Relaxed structures from a DFT study of interstitial Ar at the 30° Shockley partial in Si (Fd-3m)

They can include metastable forms and reference structures, such as a clean host or a free molecule. Learned potentials proposed many of the starting structures, and made any amorphous part.

The defect in the perfect supercell (ArSi576), relaxed in r2SCAN:
577
Lattice="20.0042 -18.8602 0 20.0042 18.8602 0 0 0 15.3993" pbc="T T T"
Si 20.003 -16.498 0.001
Si 22.226 -15.717 0.001
Si 22.228 -13.358 0.001
Si 15.566 -13.33 0.002
Si 17.791 -12.556 0
Si 24.451 -12.578 0.001
Si 11.113 -10.201 0
Si 17.79 -10.202 0
Si 24.453 -10.216 0.002
Si 13.338 -9.421 0
Si 20.014 -9.424 -0.001
Si 26.677 -9.437 -0.001
Si 13.338 -7.066 0
Si 20.017 -7.069 -0.002
Si 8.886 -6.284 -0.001
Si 15.564 -6.286 -0.001
Si 8.886 -3.929 -0.001
Si 15.564 -3.932 -0.001
Si 22.239 -3.927 -0.001
Si 17.789 -3.15 0
Si 4.434 -3.146 -0.002
Si 11.112 -3.149 0
Si 24.461 -3.139 -0.002
Si 4.436 -0.791 -0.001
Si 11.113 -0.795 0
Si 17.789 -0.796 0
Si 24.456 -0.781 0
Si 37.782 -0.778 -0.001
Si -0.003 0 0.003
Si 6.66 -0.013 0
Si 13.338 -0.015 0
Si 20.01 -0.004 0
Si 26.675 0.014 0.003
Si 33.346 0.067 0.008
Si 6.659 2.341 0
Si 13.338 2.34 0.001
Si 20.008 2.353 0
Si 26.673 2.372 0.002
Si 33.347 2.414 0.008
Si 8.884 3.114 0.002
Si 15.565 3.115 0.001
Si 22.229 3.144 0
Si 28.888 3.178 0.006
Si 35.575 3.18 0.003
Si 8.879 5.464 0.003
Si 15.567 5.466 0.006
Si 22.226 5.501 0
Si 28.89 5.53 0.001
Si 11.107 6.231 0.008
Si 17.782 6.273 0.002
Si 24.447 6.292 0
Si 31.116 6.305 0.001
Si 11.108 8.577 0.009
Si 17.779 8.631 0.002
Si 24.445 8.649 0
Si 19.998 9.426 0
Si 26.666 9.441 0
Si 19.994 11.784 -0.002
Si 26.665 11.795 0
Si 22.216 12.572 -0.001
Si 31.063 -2.889 0.087
Si 31.073 -0.578 0.077
Si 13.382 9.221 0.079
Si 13.392 11.53 0.089
Si 18.894 -15.709 1.925
Si 18.895 -13.351 1.925
Si 25.56 -13.367 1.925
Si 14.451 -12.552 1.928
Si 21.118 -12.57 1.926
Si 14.451 -10.2 1.926
Si 21.12 -10.213 1.925
Si 27.785 -10.229 1.923
Si 9.999 -9.419 1.925
Si 16.676 -9.422 1.925
Si 23.342 -9.43 1.925
Si 9.999 -7.065 1.925
Si 16.678 -7.068 1.924
Si 23.353 -7.072 1.921
Si 30.012 -7.093 1.92
Si 12.225 -6.285 1.925
Si 18.903 -6.288 1.923
Si 25.579 -6.287 1.916
Si 32.229 -6.305 1.882
Si 5.547 -3.927 1.923
Si 12.225 -3.93 1.925
Si 18.904 -3.934 1.923
Si 25.578 -3.925 1.919
Si 32.23 -3.912 1.881
Si 14.451 -3.15 1.925
Si 7.772 -3.147 1.924
Si 21.125 -3.144 1.924
Si 27.805 -3.139 1.912
Si 34.446 -3.123 1.92
Si 1.108 -0.785 1.925
Si 7.774 -0.793 1.925
Si 14.451 -0.796 1.925
Si 21.122 -0.787 1.924
Si 27.785 -0.77 1.929
Si 34.448 -0.761 1.922
Si 3.33 -0.002 1.925
Si 9.999 -0.016 1.926
Si 16.676 -0.016 1.926
Si 23.343 0.002 1.925
Si 36.673 0.013 1.923
Si 9.999 2.337 1.928
Si 16.677 2.338 1.928
Si 3.332 2.355 1.925
Si 23.34 2.36 1.925
Si 36.675 2.372 1.924
Si 5.555 3.136 1.925
Si 12.225 3.112 1.93
Si 18.896 3.135 1.926
Si 25.56 3.153 1.927
Si 32.227 3.182 1.935
Si 12.228 5.463 1.935
Si 18.894 5.492 1.927
Si 25.559 5.51 1.926
Si 32.229 5.532 1.93
Si 7.779 6.273 1.924
Si 21.114 6.285 1.925
Si 27.778 6.307 1.928
Si 21.111 8.643 1.925
Si 27.778 8.661 1.926
Si 10.006 9.405 1.922
Si 16.67 9.415 1.929
Si 23.332 9.432 1.925
Si 16.649 11.784 1.912
Si 23.329 11.789 1.924
Si 18.876 12.57 1.919
Si 25.551 12.579 1.923
Si 18.875 14.932 1.916
Si 21.101 15.717 1.921
Si 29.965 0.121 1.998
Si 29.985 2.451 1.961
Si 14.47 6.192 1.962
Si 14.49 8.523 1.999
Si 20 -18.857 3.849
Si 20.003 -16.499 3.849
Si 22.226 -15.716 3.85
Si 22.228 -13.359 3.85
Si 15.56 -13.348 3.85
Si 17.784 -12.567 3.85
Si 24.451 -12.576 3.849
Si 17.785 -10.211 3.85
Si 24.454 -10.218 3.849
Si 20.009 -9.429 3.85
Si 26.678 -9.435 3.847
Si 20.015 -7.073 3.848
Si 26.681 -7.076 3.845
Si 8.885 -6.282 3.849
Si 15.564 -6.287 3.849
Si 22.239 -6.287 3.846
Si 28.904 -6.29 3.843
Si 8.886 -3.928 3.849
Si 15.565 -3.933 3.849
Si 22.239 -3.93 3.848
Si 28.903 -3.93 3.842
Si 35.555 -3.925 3.843
Si 17.791 -3.154 3.848
Si 4.435 -3.142 3.848
Si 24.463 -3.142 3.846
Si 31.123 -3.142 3.828
Si 4.441 -0.786 3.85
Si 17.791 -0.801 3.848
Si 31.116 -0.771 3.85
Si 37.781 -0.78 3.847
Si 6.665 -0.004 3.85
Si 20.009 -0.005 3.85
Si 33.337 0.017 3.85
Si 6.667 2.352 3.85
Si 8.89 3.133 3.85
Si 22.228 3.144 3.85
Si 35.562 3.155 3.85
Si 8.892 5.49 3.85
Si 22.227 5.501 3.85
Si 11.117 8.628 3.85
Si 24.445 8.651 3.85
Si 26.664 9.446 3.848
Si 13.332 11.786 3.829
Si 19.992 11.787 3.847
Si 26.663 11.799 3.848
Si 15.551 12.575 3.842
Si 22.215 12.575 3.848
Si 22.215 14.932 3.846
Si 17.773 15.721 3.845
Si 11.112 -10.198 3.852
Si 13.337 -9.419 3.851
Si 13.338 -7.066 3.85
Si 11.112 -3.149 3.85
Si 11.113 -0.796 3.851
Si 24.451 -0.783 3.852
Si 13.338 -0.018 3.852
Si 26.67 0.006 3.853
Si 13.341 2.335 3.854
Si 20.009 2.352 3.85
Si 26.671 2.369 3.853
Si 33.338 2.375 3.851
Si 15.571 3.098 3.866
Si 28.877 3.2 3.878
Si 15.578 5.444 3.879
Si 28.883 5.546 3.866
Si 11.117 6.269 3.851
Si 17.784 6.276 3.853
Si 24.446 6.293 3.85
Si 31.114 6.31 3.854
Si 17.785 8.638 3.853
Si 13.339 9.415 3.85
Si 20.004 9.428 3.852
Si 18.892 -15.712 5.774
Si 18.894 -13.355 5.774
Si 25.562 -13.363 5.774
Si 14.447 -12.563 5.774
Si 21.118 -12.572 5.774
Si 14.449 -10.207 5.774
Si 21.12 -10.216 5.774
Si 27.788 -10.223 5.773
Si 9.997 -9.415 5.775
Si 16.673 -9.426 5.774
Si 23.344 -9.431 5.773
Si 9.999 -7.062 5.775
Si 16.677 -7.071 5.774
Si 23.348 -7.074 5.773
Si 30.012 -7.079 5.769
Si 12.225 -6.284 5.774
Si 18.902 -6.29 5.773
Si 25.571 -6.289 5.771
Si 32.232 -6.29 5.766
Si 5.548 -3.925 5.773
Si 12.226 -3.931 5.774
Si 18.904 -3.935 5.774
Si 25.572 -3.93 5.772
Si 32.227 -3.925 5.766
Si 14.451 -3.153 5.775
Si 7.773 -3.144 5.774
Si 21.126 -3.147 5.774
Si 27.794 -3.142 5.772
Si 34.447 -3.136 5.769
Si 1.106 -0.784 5.773
Si 7.777 -0.789 5.774
Si 14.453 -0.8 5.775
Si 21.119 -0.79 5.775
Si 27.788 -0.782 5.774
Si 34.447 -0.776 5.773
Si 3.33 0 5.774
Si 10.002 -0.008 5.774
Si 16.682 -0.031 5.777
Si 23.339 0.001 5.775
Si 30.009 0.008 5.777
Si 36.671 0.007 5.773
Si 10.003 2.348 5.774
Si 16.687 2.317 5.779
Si 3.332 2.357 5.774
Si 23.337 2.359 5.775
Si 30.005 2.374 5.776
Si 36.672 2.365 5.774
Si 5.556 3.14 5.774
Si 12.227 3.128 5.775
Si 18.898 3.135 5.776
Si 25.557 3.15 5.776
Si 32.226 3.16 5.775
Si 12.228 5.484 5.775
Si 18.898 5.495 5.777
Si 25.557 5.51 5.776
Si 32.227 5.517 5.774
Si 7.782 6.279 5.774
Si 14.45 6.271 5.776
Si 21.117 6.286 5.775
Si 27.768 6.328 5.779
Si 14.445 8.636 5.777
Si 21.116 8.644 5.776
Si 27.773 8.676 5.777
Si 10.007 9.421 5.773
Si 16.667 9.427 5.775
Si 23.335 9.435 5.775
Si 16.661 11.787 5.772
Si 23.328 11.792 5.774
Si 18.883 12.575 5.773
Si 25.551 12.58 5.774
Si 18.884 14.934 5.771
Si 21.107 15.719 5.772
Si 20.001 -18.857 7.698
Si 20.003 -16.499 7.698
Si 22.226 -15.716 7.698
Si 22.228 -13.359 7.698
Si 15.559 -13.349 7.698
Si 17.783 -12.568 7.698
Si 24.451 -12.576 7.698
Si 11.112 -10.199 7.697
Si 17.785 -10.211 7.698
Si 24.453 -10.219 7.698
Si 13.337 -9.421 7.698
Si 20.009 -9.43 7.698
Si 26.677 -9.436 7.699
Si 13.338 -7.067 7.699
Si 20.014 -7.073 7.699
Si 26.679 -7.077 7.698
Si 8.885 -6.282 7.699
Si 15.564 -6.288 7.699
Si 22.238 -6.288 7.699
Si 28.901 -6.291 7.695
Si 8.886 -3.928 7.699
Si 15.565 -3.934 7.699
Si 22.238 -3.931 7.699
Si 28.903 -3.931 7.7
Si 35.557 -3.924 7.695
Si 17.791 -3.156 7.701
Si 4.436 -3.142 7.699
Si 11.112 -3.148 7.699
Si 24.462 -3.144 7.699
Si 31.122 -3.14 7.703
Si 4.442 -0.786 7.698
Si 11.114 -0.794 7.698
Si 17.791 -0.804 7.703
Si 24.453 -0.785 7.698
Si 31.116 -0.772 7.704
Si 37.782 -0.78 7.699
Si 6.665 -0.004 7.698
Si 13.339 -0.016 7.697
Si 20.009 -0.006 7.7
Si 26.673 0.003 7.699
Si 33.337 0.016 7.697
Si 13.341 2.337 7.696
Si 6.667 2.353 7.698
Si 20.009 2.351 7.7
Si 26.672 2.365 7.698
Si 33.338 2.374 7.698
Si 8.891 3.134 7.698
Si 15.569 3.108 7.689
Si 22.228 3.144 7.701
Si 28.882 3.186 7.682
Si 35.562 3.154 7.698
Si 8.892 5.491 7.698
Si 15.572 5.458 7.682
Si 22.227 5.501 7.701
Si 28.886 5.536 7.689
Si 11.117 6.271 7.698
Si 17.782 6.28 7.699
Si 24.446 6.294 7.7
Si 31.114 6.307 7.696
Si 11.118 8.629 7.697
Si 17.781 8.642 7.699
Si 24.445 8.651 7.7
Si 13.339 9.416 7.704
Si 20.002 9.43 7.698
Si 26.663 9.448 7.703
Si 13.333 11.784 7.703
Si 19.993 11.789 7.699
Si 26.663 11.801 7.701
Si 15.551 12.576 7.7
Si 22.216 12.576 7.699
Si 22.216 14.933 7.699
Si 17.775 15.722 7.698
Si 18.894 -15.709 9.623
Si 18.895 -13.352 9.623
Si 25.56 -13.366 9.623
Si 14.45 -12.555 9.621
Si 21.118 -12.571 9.622
Si 14.451 -10.202 9.622
Si 21.119 -10.214 9.622
Si 27.784 -10.229 9.623
Si 9.999 -9.419 9.624
Si 16.676 -9.423 9.623
Si 23.341 -9.431 9.622
Si 9.999 -7.065 9.623
Si 16.678 -7.069 9.624
Si 23.35 -7.073 9.624
Si 30.008 -7.093 9.617
Si 12.225 -6.285 9.623
Si 18.903 -6.289 9.624
Si 25.575 -6.29 9.627
Si 32.221 -6.295 9.636
Si 5.547 -3.926 9.624
Si 12.225 -3.93 9.623
Si 18.904 -3.935 9.625
Si 25.576 -3.929 9.625
Si 32.237 -3.922 9.635
Si 14.451 -3.15 9.623
Si 7.773 -3.146 9.624
Si 21.126 -3.145 9.624
Si 27.802 -3.145 9.632
Si 34.45 -3.123 9.617
Si 1.109 -0.784 9.622
Si 7.775 -0.792 9.623
Si 14.451 -0.796 9.623
Si 21.123 -0.788 9.624
Si 27.788 -0.777 9.623
Si 34.45 -0.762 9.623
Si 3.331 -0.001 9.622
Si 9.999 -0.014 9.622
Si 16.676 -0.016 9.623
Si 23.344 0.001 9.624
Si 36.675 0.013 9.624
Si 29.98 0.088 9.582
Si 10 2.34 9.621
Si 16.677 2.338 9.621
Si 3.332 2.356 9.622
Si 23.341 2.359 9.624
Si 29.991 2.427 9.601
Si 36.675 2.371 9.623
Si 5.555 3.137 9.623
Si 12.226 3.116 9.62
Si 18.895 3.135 9.623
Si 25.561 3.152 9.623
Si 32.226 3.177 9.616
Si 12.228 5.468 9.615
Si 18.894 5.493 9.623
Si 25.559 5.51 9.623
Si 32.229 5.528 9.619
Si 14.463 6.217 9.601
Si 7.779 6.274 9.623
Si 21.114 6.286 9.624
Si 27.778 6.307 9.621
Si 14.474 8.556 9.581
Si 21.111 8.644 9.624
Si 27.778 8.661 9.623
Si 10.004 9.406 9.622
Si 16.666 9.422 9.624
Si 23.332 9.433 9.624
Si 16.652 11.79 9.632
Si 23.329 11.79 9.624
Si 18.878 12.574 9.626
Si 25.55 12.58 9.625
Si 18.879 14.934 9.627
Si 21.104 15.718 9.624
Si 20.003 -18.857 11.545
Si 20.004 -16.496 11.547
Si 22.227 -15.717 11.546
Si 22.228 -13.358 11.547
Si 15.564 -13.334 11.546
Si 17.79 -12.558 11.548
Si 24.45 -12.579 11.547
Si 11.113 -10.201 11.548
Si 17.789 -10.204 11.548
Si 24.451 -10.219 11.545
Si 13.338 -9.421 11.548
Si 20.014 -9.425 11.549
Si 26.675 -9.443 11.549
Si 13.338 -7.066 11.548
Si 20.016 -7.07 11.549
Si 8.886 -6.284 11.549
Si 15.564 -6.286 11.549
Si 22.24 -6.285 11.549
Si 8.886 -3.929 11.548
Si 15.564 -3.932 11.549
Si 22.239 -3.928 11.549
Si 17.789 -3.15 11.549
Si 4.434 -3.145 11.549
Si 11.112 -3.149 11.548
Si 24.461 -3.139 11.547
Si 31.078 -3.001 11.469
Si 4.437 -0.79 11.549
Si 11.113 -0.795 11.548
Si 17.789 -0.796 11.549
Si 24.457 -0.781 11.549
Si 37.784 -0.772 11.549
Si 31.092 -0.662 11.504
Si 6.661 -0.011 11.548
Si 13.338 -0.015 11.548
Si 20.01 -0.004 11.549
Si 26.676 0.013 11.546
Si 33.346 0.054 11.54
Si 6.66 2.343 11.548
Si 13.338 2.339 11.547
Si 20.008 2.353 11.549
Si 26.673 2.371 11.547
Si 33.344 2.404 11.54
Si 8.886 3.119 11.546
Si 15.565 3.114 11.547
Si 22.229 3.144 11.549
Si 28.887 3.18 11.542
Si 35.572 3.174 11.546
Si 8.882 5.47 11.546
Si 15.567 5.465 11.542
Si 22.226 5.501 11.549
Si 28.89 5.531 11.547
Si 11.11 6.241 11.54
Si 17.781 6.274 11.547
Si 24.447 6.292 11.549
Si 31.116 6.305 11.547
Si 11.109 8.59 11.539
Si 17.778 8.632 11.546
Si 24.445 8.649 11.549
Si 13.363 9.305 11.503
Si 19.998 9.426 11.549
Si 26.666 9.44 11.549
Si 13.376 11.644 11.469
Si 19.994 11.784 11.548
Si 26.665 11.795 11.549
Si 22.216 12.573 11.549
Si 22.215 14.93 11.549
Si 26.693 -7.076 11.552
Si 28.927 -6.303 11.553
Si 28.914 -3.927 11.567
Si 35.532 -3.912 11.553
Si 15.539 12.572 11.568
Si 17.761 15.721 11.552
Si 18.923 -15.672 13.474
Si 25.532 -13.402 13.474
Si 18.913 -13.325 13.474
Si 14.451 -12.556 13.473
Si 21.133 -12.555 13.474
Si 27.718 -10.316 13.475
Si 14.451 -10.202 13.474
Si 21.13 -10.203 13.474
Si 9.999 -9.42 13.474
Si 16.676 -9.423 13.474
Si 23.352 -9.423 13.473
Si 29.92 -7.265 13.465
Si 9.999 -7.065 13.474
Si 16.677 -7.068 13.473
Si 23.356 -7.067 13.473
Si 12.225 -6.285 13.474
Si 18.902 -6.287 13.473
Si 25.58 -6.282 13.472
Si 5.548 -3.928 13.473
Si 12.225 -3.93 13.474
Si 18.902 -3.931 13.474
Si 25.573 -3.923 13.473
Si 7.773 -3.147 13.473
Si 14.451 -3.15 13.474
Si 21.125 -3.144 13.473
Si 27.79 -3.122 13.472
Si 34.54 -2.946 13.465
Si 32.224 -2.578 13.454
Si 1.099 -0.792 13.473
Si 7.774 -0.793 13.473
Si 14.451 -0.795 13.474
Si 21.122 -0.787 13.474
Si 27.788 -0.761 13.474
Si 34.525 -0.622 13.473
Si 3.32 -0.012 13.474
Si 9.999 -0.013 13.473
Si 16.676 -0.016 13.474
Si 23.344 0.003 13.474
Si 29.996 0.062 13.474
Si 36.742 0.103 13.475
Si 3.318 2.341 13.474
Si 9.999 2.341 13.473
Si 16.677 2.338 13.474
Si 23.341 2.361 13.474
Si 29.997 2.41 13.471
Si 36.71 2.437 13.474
Si 5.538 3.11 13.474
Si 12.225 3.119 13.473
Si 18.895 3.135 13.474
Si 25.561 3.152 13.474
Si 32.23 3.172 13.473
Si 12.225 5.472 13.473
Si 18.893 5.493 13.474
Si 25.559 5.51 13.474
Si 32.23 5.526 13.473
Si 7.745 6.21 13.474
Si 14.458 6.234 13.471
Si 21.114 6.284 13.474
Si 27.778 6.307 13.474
Si 14.457 8.582 13.474
Si 21.111 8.642 13.474
Si 27.778 8.661 13.474
Si 9.932 9.27 13.473
Si 16.666 9.405 13.474
Si 23.332 9.432 13.474
Si 12.23 11.22 13.455
Si 16.665 11.766 13.473
Si 23.329 11.789 13.473
Si 18.881 12.568 13.473
Si 25.552 12.576 13.474
Si 18.874 14.927 13.472
Si 21.099 15.712 13.473
Ar 32.244 -5.108 13.837
Si 26.702 -7.068 15.389
Si 22.24 -6.284 15.397
Si 28.939 -6.291 15.384
Si 28.931 -3.906 15.375
Si 35.52 -3.924 15.383
Si 15.524 12.55 15.376
Si 22.214 14.929 15.397
Si 17.753 15.713 15.389
